Computed values

[WC] TiVW (space group I4mm): density of states within about 0.2 eV of the Fermi level = 1.456 states/eV per atom, mean Fermi velocity = 3.038 10⁵ m/s
[GFN1-xTB (tight binding)] TiPt2Se6 (space group P-3m1) (remark: doubtful: it relaxed to a cell whose proportions differ from the given one's by over 8%): density of states within about 0.2 eV of the Fermi level = 1.228 states/eV per atom
[r2SCAN] CaNi2SiAs (space group I4mm): density of states within about 0.2 eV of the Fermi level = 0.609 states/eV per atom, Drude plasma energy (mean over directions) = 4.368 eV, Drude plasma energy (in the basal plane) = 4.144 eV, Drude plasma energy (along c) = 4.784 eV, resistivity times mean free path, ρλ (mean over directions) = 12.38 10⁻¹⁶ Ω m², resistivity times mean free path, ρλ (in the basal plane) = 12.79 10⁻¹⁶ Ω m²
[r2SCAN] BaSn2Ge2 (space group I4/mmm): density of states within about 0.2 eV of the Fermi level = 0.372 states/eV per atom, Drude plasma energy (mean over directions) = 4.856 eV, Drude plasma energy (in the basal plane) = 5.392 eV, Drude plasma energy (along c) = 3.551 eV, resistivity times mean free path, ρλ (mean over directions) = 18.55 10⁻¹⁶ Ω m², resistivity times mean free path, ρλ (in the basal plane) = 15.66 10⁻¹⁶ Ω m²
[GFN1-xTB (tight binding)] Ge3C (space group R-3m): density of states within about 0.2 eV of the Fermi level = 0.091 states/eV per atom, shear modulus (Hill average) = 31.31 GPa, Young's modulus (Hill average) = 84.78 GPa, elastic constant C11 = 128.9 GPa, elastic constant C12 = 91.94 GPa, elastic constant C13 = 59.26 GPa
[PBEsol+SOC] Y3Co2Ga (space group P4/mmm), fixed Sc3Co2Ga cell: density of states within about 0.2 eV of the Fermi level = 0.615 states/eV per atom
[HISS] BaCuAlSi2 (space group I-4m2): density of states within about 0.2 eV of the Fermi level = 0.142 states/eV per atom
[optB86b-vdW] SrRuGa (space group P4/nmm): density of states within about 0.2 eV of the Fermi level = 0.714 states/eV per atom
[r2SCAN-L] TiHfC2 (space group R-3m): density of states within about 0.2 eV of the Fermi level = 0.137 states/eV per atom, Drude plasma energy (mean over directions) = 3.630 eV, Drude plasma energy (in the basal plane) = 3.588 eV, Drude plasma energy (along c) = 3.711 eV, resistivity times mean free path, ρλ (mean over directions) = 25.34 10⁻¹⁶ Ω m², resistivity times mean free path, ρλ (in the basal plane) = 26.12 10⁻¹⁶ Ω m²
[r2SCAN] Sn2Pb3Si3 (space group Cmm2), +1% biaxial strain in the (001) plane: density of states within about 0.2 eV of the Fermi level = 0.111 states/eV per atom, energy relative to the unstrained cell = 1.331 meV/atom, mean in-plane stress, positive in tension = 0.683 GPa
[HISS] Ti2Li (space group I4/mmm), fixed Ti2Ag cell: density of states within about 0.2 eV of the Fermi level = 0.408 states/eV per atom, mean Fermi velocity = 4.831 10⁵ m/s
[vdW-DF3-opt1] Y5Ga (space group P4/mmm): density of states within about 0.2 eV of the Fermi level = 1.305 states/eV per atom
[MS2] BaLaTe2 (space group R-3m): density of states within about 0.2 eV of the Fermi level = 0.497 states/eV per atom, mean Fermi velocity = 5.394 10⁵ m/s
[r2SCAN] Hf2ZrVN4 (space group Pmm2): density of states within about 0.2 eV of the Fermi level = 0.449 states/eV per atom
[HSE06] VMnGa (space group I4mm): density of states within about 0.2 eV of the Fermi level = 0.557 states/eV per atom, mean Fermi velocity = 4.219 10⁵ m/s, shear modulus (Hill average) = 115.2 GPa, Young's modulus (Hill average) = 290.1 GPa, elastic constant C11 = 354.0 GPa, elastic constant C12 = 144.1 GPa
[HSE06] AgPt2Zn (space group I-4m2), fixed RhPt2Zn cell: density of states within about 0.2 eV of the Fermi level = 0.354 states/eV per atom, mean Fermi velocity = 7.296 10⁵ m/s